Calculated properties

1. cubic CaGdMg6 intermetallic (space group Fm-3m): DFT (r2SCAN) shear elastic modulus 19.5 GPa, modulus of elasticity in tension 49.5 GPa
2. NiAlP (space group Pnma): DFT (PBE) cell volume per atom 13.3 Å3/atom
3. ThRhAsN (space group P4/nmm): DFT (r2SCAN) density 9.76 g/cc, energy relative to competing phases -133 meV atom⁻¹, cohesive energy of the solid 6.18 eV per atom, electronic density of states at the Fermi level N(E_F) 0.41 per eV per atom
4. orthorhombic NaMn2ScO4 (sodium manganese scandium oxide) (space group Cmmm): r²SCAN+U cell volume per atom 11.2 Å3/atom
5. monoclinic CsGaS2 (cesium gallium sulfide) (space group C2): hybrid DFT (HSE06) theoretical bandgap energy 3.55 eV
6. orthorhombic V3MoO8 (vanadium molybdenum oxide) (space group Cmmm): DFT (r2SCAN) density 5.13 g/cc, cohesive energy of the solid 6.03 eV per atom
7. monoclinic SrSiN2 (space group P21/c): DFT (r2SCAN) density 4.33 g/cc, energy relative to competing phases -90 meV atom⁻¹, cohesive energy of the solid 5.40 eV per atom
8. orthorhombic calcium ferrite (CaFe2O4) (space group C2221): DFT (PBE) max. atomic moment 3.22 μ_B, saturation magnetisation μ_0M_s 0.00 T, energetic preference for ferromagnetism over the lowest-lying alternative ordering -623 meV per magnetic atom; vs experiment: CaFe2O4 (Pnma): ordered moment = 4 μB (for Fe, 4.2 K)
9. trigonal Ag2PdF6 (silver palladium fluoride) (space group P-3m1): DFT (r2SCAN) density 6.42 g/cc, cohesive energy of the solid 3.08 eV per atom
10. rock-salt MnO (space group Fm-3m): DFT (r²SCAN) energy gap E_g of the r²SCAN calculation used as input to G₀W₀ 1.64 eV
11. NiGeI (space group P4/nmm): r²SCAN+rVV10 formation energy per atom 0.21 eV per atom
12. monoclinic NaFe(SO4)F (space group C2/c): DFT (r2SCAN) max. atomic moment 3.35 μ_B, saturation magnetisation μ_0M_s 0.00 T, energetic preference for ferromagnetism over the lowest-lying alternative ordering -33 meV per magnetic atom
13. orthorhombic Fe5B2 (iron boride) (space group Cmmm): DFT (r2SCAN) density 7.34 g/cc, energy relative to competing phases 21 meV atom⁻¹, cohesive energy of the solid 5.29 eV per atom, electronic density of states at the Fermi level N(E_F) 0.35 per eV per atom
14. BaPtH6 (space group R-3m): DFT (r2SCAN) cell volume per atom 12.1 Å3/atom
15. Li2AuP (space group P63/mmc): HSEsol total magnetic moment per atom 0.00 μ_B/atom
16. orthorhombic YCuGa intermetallic (space group Imm2): DFT (r2SCAN) cell volume per atom 18.9 Å3/atom
17. orthorhombic HfTi2N3Cl3 (space group Aea2): r²SCAN+rVV10 cell volume per atom 18.8 Å3/atom
18. monoclinic NaMnGa2O5 (sodium manganese gallium oxide) (space group C2/m): r²SCAN+U max. atomic moment 3.29 μ_B, saturation magnetisation μ_0M_s 0.00 T, energetic preference for ferromagnetism over the lowest-lying alternative ordering -31 meV per magnetic atom
19. monoclinic BaBiAs2 (barium bismuth arsenide) (space group C2/m): DFT (r2SCAN) formation energy per atom -0.70 eV per atom
20. triclinic (C4H4N2)(I2) (space group P-1): r²SCAN+rVV10 formation energy per atom 0.09 eV per atom
21. triclinic CeCrTaO6 (cerium chromium tantalum oxide) (space group P-1): DFT (PBE) formation energy per atom -2.78 eV per atom
22. tetragonal KNaSr2Bi2 intermetallic (space group I-42d): DFT (PBE) cell volume per atom 42.6 Å3/atom
23. monoclinic MoCrB8 (molybdenum chromium boride) (space group P2/m): DFT (PBE) total magnetic moment per atom 0.00 μ_B/atom
24. monoclinic Hg2As3Cl (space group C2/c), start: r²SCAN: GW (G₀W₀@r²SCAN) theoretical bandgap energy 1.65 eV
25. rhombohedral CaNiO3 (calcium nickel oxide) (space group R-3), treated as non-magnetic: DFT (r2SCAN) theoretical bandgap energy 1.44 eV
26. monoclinic Ba2NiCoO6 (barium nickel cobalt oxide) (space group C2/m): r²SCAN+U cell volume per atom 13.3 Å3/atom
27. tetragonal PtVO4 (platinum vanadium oxide) (space group I41md): PBE+U theoretical lowest direct bandgap 0.92 eV
28. TmPd2Sb (space group Fm-3m), compare: mixture: DFT-LDA (remark: 4f levels left out) DFT-LDA atomic volume 17.90 Å3/atom, E_f (LDA) -0.902 eV per atom
29. cubic LiMnFeGe (lithium manganese iron germanide) (space group F-43m): DFT (PBE) theoretical bandgap energy 0.00 eV
30. orthorhombic YbAu intermetallic (space group Cmcm): DFT (r2SCAN) formation energy per atom -0.94 eV per atom
31. monoclinic Ca5Mn4O10 (calcium manganese oxide) (space group C2/m): r²SCAN+U max. atomic moment 4.10 μ_B, saturation magnetisation μ_0M_s 0.00 T, energetic preference for ferromagnetism over the lowest-lying alternative ordering -16.4 meV per magnetic atom
32. monoclinic Na2WTcO6 (sodium tungsten technetium oxide) (space group C2/m): hybrid DFT (HSE06) formation energy per atom -1.95 eV per atom